Simulation summary

compound & space group & system & theory & result \\
\hline
InAl3Sc2N6 & #12 & - & r²SCAN & volume per atom 10.3 Å^3/atom \\
LaAu3 & - & (0001) film, about 7 Å thick, with Li for the outermost La & PBEsol & mean nearest-neighbour (NN) spacing 2.826 Å; geometric thickness (center to center of the outermost atoms) 4.467 Å; distance from a substituted site to the nearest host atom in the film 2.766 Å \\